First-principles data

PBEsol on rescaled r2SCAN geometries run on AlOs (Pm3̄m, No. 221), isolated 0.43 nm thick (111) slab, 5-atomic-layer slab with two Al-terminated surfaces (remark: not checked against measurements) finished: E − E_bulk per atom (0 K, μ of excess atoms set to that of metallic Al) = 0.900 eV atom⁻¹, excess energy per unit nominal surface area at 0 K with metallic aluminum as the reference for surplus atoms = 2.32 J m-2